Calculated properties

| crystal | space group | case | functional | remark | result |
|---|---|---|---|---|---|
| Al-adatom-stabilized clean AlN(000-1)-(2×2) surface | - | reaction NH2N(CH3)2(g) → NH2* + N(CH3)2* (dissociative adsorption; NH2 goes to the N rest atom and N(CH3)2 to the Al adatom) at an adatom and the nearest rest atom (bare Al and bare N), in-plane supercell area 1.00 nm² | rev-vdW-DF2//r2SCAN+rVV10 | not checked against measurements; a state may be no true minimum | reaction energy (from the separated reactants to the product) -2.41 eV |
| aqueous [Ba(C5H7O2)(H2O)7]⁺ ion | - | capped square antiprismatic, singlet, ligand bound by 2 carbonyl O; ligand, in any protonation state: acetylacetonate | B3LYP-D4/C-PCM with 12 explicit outer waters | - | mean bond length from Ba to the ligand's carbonyl O 2.771 Å; mean bond length from Ba to water 2.917 Å; number of hydrogen bonds donated to the outer waters 11; number of hydrogen bonds accepted from the outer waters 9 |
| prereaction complex for gas-phase formation of Hf(NH2)3F and HF from Hf(NH2)2F2 and NH3 by protonolysis | - | spin-zero state | r2SCAN-D4//ωB97X-D3(BJ) | not checked against measurements | enthalpy at 298 K relative to the separated reactants -77.1 kJ/mol |
| clean Cu2O(111) | - | surface Cu atom (bonded to O, and to Br of the adsorbate; 0.6 Å below the adsorbate-free surface's top heavy atom) beside reacted HBr (split into Br (on Cu) and H (on O)), coverage 0.81 × 10¹⁴ cm⁻² | r2SCAN ΔSCF on r2SCAN+rVV10 geometries | its lab check passed, but had no case like this; another termination may be more stable; the surface is metastable, as it has a lower form; includes a rearrangement of the slab; its calibration, in a metal, may not carry over; other products may be lower; less sure for a transition metal in a compound | core-level Cu 2p3/2 binding energy (from the vacuum level of the adsorbate-free surface, calibrated to one measured line) 937.62 eV |
| alpha-Ge | - | substitutional Co, at the measured lattice, charge -2, spin 3/2, about Td symmetry, nucleus: Ge with 4 Ge at 2.45 to 2.46 Å, 8.01 Å from the atom with the most spin, mean of 12 alike | PBEsol on HSE06 geometries | - | net spin on the atom (in its Voronoi cell) 0.011 electrons |
| orthorhombic PtSi | Pnma | MnP structure with b < a < c, under uniaxial tensile stress in the [001] direction | r²SCAN | this method missed its lab check; in r2SCAN the structure is unstable, or nearly so, even before it's strained; earlier instabilities weren't tested | ideal tensile strength (first peak of the true stress) 16.3 GPa |
| outward migration of nitrogen at the Ru(10-15) stepped surface | - | weakest-bound of 10 N adatoms per supercell (9.9 atoms/nm²), from its preferred site 2.15 to 4.3 Å below the surface to its preferred subsurface site in the top 2.15 Å, others still adsorbed | r2SCAN+rVV10 + harmonic transition-state theory on rescaled rev-vdW-DF2 geometries and vibrations | not checked against measurements | log10 of the rate constant in s⁻¹ (200 °C) 1.5; log10 of the rate constant in s⁻¹ (300 °C) 3.5; log10 of the rate constant in s⁻¹ (400 °C) 4.9 |
| bare Pt(111) | - | ordered monolayer of the carboxylic acid C13H26O2 (R-COOH → RCOO* + ½ H2, R = dodecyl), 5 molecules per nm², 1 per cell | optB88-vdW on rev-vdW-DF2 geometries | not checked against measurements | reaction energy per molecule (from the uncoated surface and the gas, negative if favourable) -1.63 eV |
| ZnBr2/SnS2 bilayer with CdI2-type ZnBr2 over SnS2, antiparallel, in AbC AcB stacking | - | sites labeled bottom to top, uppercase for anions and lowercase for cations, strained to the same lattice parameter | HSE06-D3(BJ) on r2SCAN+rVV10 geometries | not checked against measurements | electrostatic potential step (vacuum above minus below) 79.9 mV |
| the reaction HCOOH* → COOH* + H* on Rh(211) precovered with 5.6 Cl per nm² | - | 1.07 nm² cell | r2SCAN+rVV10//rev-vdW-DF2 | the same calculation in rev-vdW-DF2 missed its lab check on clean surfaces' barriers; the layer rearranges into a higher form than its reference, and a lower one may exist; the barrier may be too high, as the path starts above the reactants' lowest state; the slab's lower magnetic state isn't used | reverse activation barrier from the separately adsorbed products 0.80 eV |
| hydroxylated α-Al2O3(0001) surface with 15.3 bridging OH groups per nm² | - | band of the bend of CH bonded to two C and Hf (mixed with the C-C stretch of CH bonded to two C; C-C stretch of CH3 bonded to C; the 3rd highest in wavenumber of 8 such; one mode per cell) at the reacting site after the step O-H* + Hf(MeCp)2Me(OMe) → O-Hf(MeCp)2(OMe)* + CH4, 1.4 nm² per periodic cell | GGA-PBEsol | not checked against measurements; the product may have lower forms; rough, from few k-points | infrared intensity (per cell, summed over both in-plane directions) 4.9 km/mol |
| non-crystalline In–Ga–Zn oxide with [In]:[Ga]:[Zn] = 2:3:1 | - | O atom (bonded to 2 In, 1 Ga and 1 Zn; 3.72 Å from the defect) at an O vacancy with one H 5.5 Å away (charge +1; as H on metal; the missing O was bonded to 1 In and 2 Ga; the metals nearest to the vacant site are Ga at 1.8 Å, Ga at 2.1 Å, In at 2.3 Å, Ga at 2.8 Å and Ga at 3.3 Å) | LAK on r2SCAN geometries | such values missed their lab check; a learned potential made the glass; the sign means little, as η is near 1 | quadrupole coupling C_Q of ¹⁷O -2.17 MHz |
| lone W atom adsorbed on Au(111) with both in-plane lattice constants expanded by 1.5% | - | - | transition-state theory on r2SCAN+rVV10 | not checked against measurements; the adatom is metastable, as it's lower once it enters or rearranges the surface; only a scale, as the barrier is under 3 kT | rate per path of hopping in the easiest direction (100 °C) 1.4e+11 s⁻¹; rate per path of hopping in the easiest direction (250 °C) 3.1e+11 s⁻¹; rate per path of hopping in the easiest direction (400 °C) 4.8e+11 s⁻¹ |
| cubic CdTe | F-43m | tensile loading in the [211] direction, uniaxial stress state | r²SCAN | - | shortest Cd-Te distance (among the unstrained crystal's neighbours, at the highest stress) 2.82 Å; longest Cd-Te distance (among the unstrained crystal's neighbours, at the highest stress) 3.16 Å |
| gaseous RhI(CO)3 | - | name: tricarbonyliodorhodium | binary-encounter-Bethe (BEB) theory on G0W0 levels//ωB97X-D3(BJ) | not checked against measurements | total electron-impact ionization cross section at 10 eV 0.626 Å²; total electron-impact ionization cross section at 12 eV 2.23 Å²; total electron-impact ionization cross section at 15 eV 4.65 Å²; total electron-impact ionization cross section at 20 eV 8.40 Å²; total electron-impact ionization cross section at 30 eV 14.3 Å²; total electron-impact ionization cross section at 50 eV 19.0 Å² |
| As2Se3 (amorphous) | - | reaction Se-Se + H2 → Se-H + H-Se of one molecule with one Se-Se bond, on average for 3 bonds taken as representative | r2SCAN+rVV10 | barely checked against measurements; a learned potential made the glass; probably about 0.2 eV too low, to judge by coupled cluster on molecules; many such bonds gave no path | transition-state energy (relative to the free gas and the empty glass) 1.61 eV; activation barrier (from the molecule's lowest state beside the bond) 1.23 eV |
| amorphous Ga-Zn oxide (Ga:Zn = 1:1) | - | O atom (bonded to 4 Zn; 3.10 Å from the defect) at an O vacancy holding one H (charge -1; as H on metal; the missing O was bonded to 1 Ga and 3 Zn; nearest metals Ga at 1.8 Å, Zn at 2.6 Å, Zn at 2.6 Å, Zn at 2.7 Å and Ga at 2.8 Å) | HSE06 on r2SCAN geometries | such values missed their lab check; a learned potential made the glass; metals trap two of the electrons; includes a lasting rearrangement of the glass; the sign means little, as η is near 1 | quadrupole coupling C_Q of ¹⁷O -2.04 MHz |
| Si dangling bond back-bonded to two O and one Ge near the SiO2/Ge(001) interface | - | 1.1 Å into the amorphous SiO2 from interface 2, total charge 0, reaction: Si• + H2 → Si-H + H | r2SCAN + transition-state theory with a kT/h prefactor | one path at one site in one model; the bonds that change differ from those named; the released atom ends up bonded, not free; an end point may not be fully relaxed; the path dips below its start; the same calculation in HSE06 missed its lab check | log10 of the zero-point-corrected forward rate per second (at 125 °C) -6.6; log10 of the zero-point-corrected forward rate per second (at 400 °C) 1.6 |
| aqueous cleavage of the Si-Si bond of SiH(OSiH3)(SiH3)-SiH3 (a cluster model of silicon's native oxide) by water (helped by H3PO4) | - | plus 3 explicit H2O, etchant conc. 1 M, proceeding associatively | LC-ωPBE-D3(BJ)/SMD//B3LYP-D4 | this method missed its lab check; the change with temperature is unreliable | log10 of the Eyring rate per bond in s⁻¹ (80 °C, 1 mol/L of etchant) -8.8; log10 of the Eyring rate per bond in s⁻¹ (160 °C, 1 mol/L of etchant) -6.8 |
| cubic InP | F-43m | B substituting for P, uncharged, 2 unpaired e⁻ | r2SCAN + T-matrix and Boltzmann transport | this method missed its lab check; leaves out scattering by the defect's spin or reorientation; rough, as its electronic state depends on the k-points; sensitive to a small gap between the defect's levels | threshold defect concentration (lowering the lattice thermal conductivity at 300 K by 10%) 1.5e+18 cm⁻³; threshold defect concentration (lowering the lattice thermal conductivity at 300 K by 50%) 2.3e+19 cm⁻³ |
| non-crystalline In–Ga–Zn oxide with [In]:[Ga]:[Zn] = 3:1:1 | - | In atom (bonded to 5 O; to 6 O without the defect; 2.04 Å from the defect) at an O vacancy (charge 0; the missing O was bonded to 2 In, 1 Ga and 1 Zn; nearest metals Ga at 1.4 Å, In at 2.0 Å, In at 2.2 Å, Zn at 2.6 Å and Ga at 3.2 Å) | HSE06 on r2SCAN geometries | such values missed their lab check, which had only other elements; a learned potential made the glass; it may ionize in a larger cell | quadrupole coupling C_Q of ¹¹⁵In 260 MHz |
| non-crystalline In–Ga–Zn oxide with [In]:[Ga]:[Zn] = 2:1:3 | - | Zn atom (bonded to 4 O; 3.72 Å from the defect) (the lower in coupling of 2 such) at an O vacancy (charge +2; the missing O was bonded to 2 In and 2 Zn; nearest metals In at 2.3 Å, In at 2.6 Å, Zn at 2.7 Å, Zn at 3.0 Å and Zn at 3.1 Å) | HSE06 on r2SCAN geometries | such values missed their lab check; a learned potential made the glass | quadrupole coupling C_Q of ⁶⁷Zn -24.5 MHz |
| clean TiO2(110) (rutile) | - | reaction Ti(OiPr)2* + iPrOH(g) → Ti(OiPr)3* + H* (on O) at a top Ti atom (originally bonded to 5 O), 1.15 nm² slab cell | rev-vdW-DF2//r2SCAN+rVV10 | not checked against measurements; a state may be metastable; sensitive to the slab's thickness | reaction energy of the ligand's uptake -1.27 eV |
| polar Pca2₁ ZrO2 containing Lu on 6.25% of cation sites together with compensating O-site vacancies on 1.56% of O sites | - | 0% biaxial strain relative to the polar phase's (001) plane, lowest-energy orientation for this phase, one Zr30Lu2O63 SQS cell | r²SCAN | not checked against measurements | shortest edge of the pseudocubic cell 5.082 Å; middle edge of the pseudocubic cell 5.120 Å; longest edge of the pseudocubic cell 5.289 Å |
| Co | Fm-3m | step along [011] on the (100) surface, unreconstructed, one layer high, from the vicinal (3 -1 1) surface with terraces 3.7 Å wide | GGA-PBEsol | such dipoles came out smaller than the few measured ones | step dipole moment per period (positive if it lowers the work function) 0.061 D |
| gas-phase oxidative addition TaHCp2 + HF → TaH2Cp2F | - | - | ωB97M-V//ωB97X-D3(BJ) | - | Eckart tunneling factor at the highest transition state (100 °C, singlet path) 1; Eckart tunneling factor at the highest transition state (200 °C, singlet path) 1; Eckart tunneling factor at the highest transition state (300 °C, singlet path) 1; Eckart tunneling factor at the highest transition state (400 °C, singlet path) 1 |
| amorphous Ga-Zn oxide (Ga:Zn = 2:1) | - | interstitial H (charge 0; as H on metal; nearest metals Zn at 1.7 Å, Ga at 1.9 Å, Ga at 2.6 Å, Zn at 2.8 Å and Ga at 3.4 Å) | HSE | not checked against measurements; a learned potential made the glass; the structure isn't a minimum in HSE06 | energy relative to the mean of the two neighbouring charge states (positive if this form is never stable, counting only the hydride at -1) 2.10 eV |
| amorphous GaZnO_x (Ga/Zn = 1/5) | - | O atom (neighbours Zn at 1.92 Å (which has 4 O), Zn at 1.92 Å (3 O), Zn at 1.99 Å (4 O), Zn at 2.08 Å (4 O)), quenched structure 5, no defects, broadening of 1 eV, energy axis shifted so the ZnO peak matches experiment | LAK with a full core hole on r2SCAN geometries | such values missed their lab check; a learned potential made the glass | onset of the O K-edge absorption (where the cross-section reaches 0.25 Mb) 532.00 eV; centroid of the O K-edge absorption (over 528 to 548 eV) 538.50 eV; peak energy of the O K-edge absorption (1st of 2 peaks) 537.3 eV; peak energy of the O K-edge absorption (2nd of 2 peaks) 542.5 eV |
| hexagonal NbSi2 | P6_222 | vacancy-assisted Be migration, substitutional on the Si site, paired with V_Si | r²SCAN | - | Bader charge of Be (at the transition state) 0.86 e; magnetic moment of Be (at the transition state) 0 μB; relaxation volume (at the transition state) -0.7 Å³; shortest Be-Si distance (at the transition state) 2.25 Å; shortest Be-Nb distance (at the transition state) 2.51 Å |
| single aluminum adatom on Al(111) under a 1.5% biaxial compressive strain | - | - | transition-state theory on RPBE with r2SCAN+rVV10's prefactor | not checked against measurements; only a scale, as the barrier is under 3 kT | rate per path of hopping in the easiest direction (25 °C) 1.1e+12 s⁻¹; rate per path of hopping in the easiest direction (100 °C) 1.4e+12 s⁻¹; rate per path of hopping in the easiest direction (250 °C) 1.8e+12 s⁻¹; rate per path of hopping in the easiest direction (400 °C) 2e+12 s⁻¹ |
| 3C-SiC | - | Al–vacancy complex (Al_Si–v_C), 3C polytype, charge 0, spin 1/2, about Cs symmetry, nucleus: C with 4 Si at 1.86 to 1.89 Å, 4.88 Å from the atom with the most spin, mean of 2 alike | HSE | - | principal ¹³C hyperfine value (smallest in size) 20.8 MHz; principal ¹³C hyperfine value (middle in size) 21.0 MHz; principal ¹³C hyperfine value (largest in size) 31.5 MHz; core-polarization part of the isotropic ¹³C hyperfine coupling -3.25 MHz |
| orthorhombic Mo2C | Pbcn | vanadium in an interstitial position | RPBE on r2SCAN geometries | not checked against measurements | solution energy (against bulk V) 4.04 eV |